Si-site Al (site 1 of 4) in HfSiC2 in Cm, No. 8 (1/12 substitution) was studied in AM05 (remark: doubtful: it includes the strain energy of another functional's geometry), where its energy of substitution equals 0.8 eV.

In-site Mg in InAgAu in F-43m, No. 216 (1/8 substitution) was studied in PBEsol, where its energy of substitution equals -0.3 eV.

Within PET-MAD-S 1.6 (machine-learned potential), Si-site In in Ge5Si in Cm, No. 8 (in-plane biaxial strain of +1.5%, (11-20) orientation (pseudocubic {110}), 1-in-4 substitution) is found to have an energy of substitution of 0.2 eV.

Within PBEsol, Si-site In in B20 cobalt monosilicide in P213, No. 198 (1/16 substitution) (remark: doubtful: it includes the strain energy of another functional's geometry) is found to have an energy of substitution of 2.7 eV.

Within WC, Ga-site B in GaN (gallium(III) nitride) (1/18 substitution) (remark: doubtful: it includes the strain energy of another functional's geometry) is found to have an energy of substitution of 0.2 eV.

Within PBEsol, Co-site Ru (next to 6 Co, 1 Ge and 6 Si) in Co4GeSi3 in R3, No. 146 (1/16 substitution) is found to have an energy of substitution of 0.3 eV.

Within optB86b-vdW, Hg-site Cu in Hg2CdTe3 in C2, No. 5 (1/8 substitution) (remark: doubtful: it includes the strain energy of another functional's geometry) is found to have an energy of substitution of 0.6 eV.

Within optB88-vdW, vanadium-site Mo in cubic trivanadium silicide (1/24 substitution) (remark: doubtful: it includes the strain energy of another functional's geometry) is found to have an energy of substitution of 0.0 eV.

Te-site As in 2H-tungsten telluride (1/16 substitution) was studied in rev-vdW-DF2, where its energy of substitution equals 0.6 eV.

Na-site Ca in PdBaNaH3 in P63/mmc, No. 194 (1/6 substitution) was studied in MACE-MPA-0 (machine-learned potential), where its energy of substitution equals -0.9 eV.

Within MACE-MPA-0 (machine-learned potential), Te-site P in Ti3Se4Te2 in P-3m1, No. 164 (1/8 substitution) (remark: doubtful: it includes the strain energy of another functional's geometry) is found to have an energy of substitution of 0.3 eV.

B-site Si in BAl3P2As2 in P3m1, No. 156 (1/4 substitution) was studied in r2SCAN, where its energy of substitution equals -0.5 eV.

Within PBE, Ge substituting for Ga (site 5 of 5) in Ga5Al3As8 in P3m1 (1 in 15) (remark: doubtful) is found to have an energy of substitution of 1.1 eV.

Within PET-OMat-S (machine-learned potential), Zn-site Al (site 2 of 3) in 6H-zinc sulphide (1/18 substitution) is found to have an energy of substitution of 0.2 eV.

Within PBEsol, Sn-site Sb (site 2 of 2) in Sn2CuAg5 in Pm, No. 6 (1/8 substitution) is found to have an energy of substitution of 0.3 eV.

Within PET-OMAD-S (machine-learned potential), Zr-site Y (site 1 of 3) in Zr3HfS8 in Pm, No. 6 (1/6 substitution) is found to have an energy of substitution of 0.0 eV.

Within PBE+D3(BJ), S-site As in 2H-tungsten disulphide in P63/mmc, No. 194 (1-in-16 doping, with +2.4% equibiaxial strain parallel to (0001)) is found to have an energy of substitution of 2.0 eV.

Within PBE+D3(BJ), Pt-site In (next to 6 Se) in Pt3S2Se4 in P-3m1, No. 164 (1/12 substitution) is found to have an energy of substitution of 0.1 eV.

Sr-site Na in NbTiSr2O6 in I4/m, No. 87 (1/6 substitution) was studied in MACE-MPA-0 (machine-learned potential), where its energy of substitution equals 1.6 eV.

C-site Si (next to 6 Nb) in Al2Nb3Hf3C4 in P-3m1, No. 164 (1/12 substitution) was studied in WC (remark: doubtful: it includes the strain energy of another functional's geometry), where its energy of substitution equals 2.4 eV.

Within LDA, C-site S in HfC (hafnium monocarbide) in I4/mmm, No. 139 (1-in-16 doping, with +0.5% equibiaxial strain parallel to (001)) (remark: doubtful: it includes the strain energy of another functional's geometry) is found to have an energy of substitution of -1.3 eV.

Within LDA, P-site As in Pd3P2S8 (palladium thiophosphate) in P-3m1, No. 164 (1/4 substitution) (remark: doubtful: it includes the strain energy of another functional's geometry) is found to have an energy of substitution of 1.3 eV.

Within r2SCAN, N-site O (site 2 of 4) in alpha-silicon nitride (1/16 substitution) (remark: doubtful: it includes the strain energy of another functional's geometry) is found to have an energy of substitution of 1.8 eV.

Zr-site vanadium in CrZr2B2 in P4/mbm, No. 127 (1/12 substitution) was studied in PET-OMat-S (machine-learned potential) (remark: not the ground state), where its energy of substitution equals 0.3 eV.

Ge substituting for As in rock-salt SnAs in Fm-3m (1 in 16) was studied in PBE, where its energy of substitution equals 0.5 eV.

Within PET-OMat-S (machine-learned potential), Sr-site Ba in Pt2Sr in Fd-3m, No. 227 (1/8 substitution) is found to have an energy of substitution of 0.5 eV.

Within PBEsol, Ir-site Pt in IrLi in P-6m2, No. 187 (1/18 substitution) is found to have an energy of substitution of -0.7 eV.

Within r2SCAN, V substituting for Sc in NiAs-type ScTe in P63/mmc (under +1% of biaxial strain in the (0001) plane, 1 in 18) (remark: doubtful: it includes the strain energy of another functional's geometry) is found to have an energy of substitution of 1.7 eV.

Within PET-OMAD-S (machine-learned potential), Si-site Sb (site 3 of 3) in SnSi3Ge4 in C2, No. 5 (1/12 substitution) is found to have an energy of substitution of 0.6 eV.

C-site P in zincblende silicon carbide (1/27 substitution) was studied in MS2 (remark: doubtful: it includes the strain energy of another functional's geometry), where its energy of substitution equals 2.3 eV.

Within PBE, Co-site Mo in Ir2Co3Cr3 in P-6m2, No. 187 (1/9 substitution) (remark: doubtful: it includes the strain energy of another functional's geometry) is found to have an energy of substitution of 0.1 eV.

O-site F (site 2 of 3) in Zn5MgO6 in P31m, No. 157 (1/18 substitution) was studied in RPBE (remark: doubtful: it includes the strain energy of another functional's geometry), where its energy of substitution equals -0.1 eV.